1. Ga$_4$Mg$_3$S$_3$Se$_6$ (P-3m1): r2SCAN+rVV10 volume 22.4 Å³/atom
2. Mg2Al3Ge4 (P-3m1): r²SCAN density 4.07 g/cm³, energy above competing phases 258 meV/atom, cohesive energy 3.18 eV/atom, states at Fermi level 0.32 per eV per atom
3. BMg (P6$_3$/mmc): r²SCAN energy above competing phases 11 meV/atom, states at Fermi level 0.23 per eV per atom
4. BaS$_3$Zn$_2$ (Pmn2$_1$): HSE06 theoretical least direct gap 3.17 eV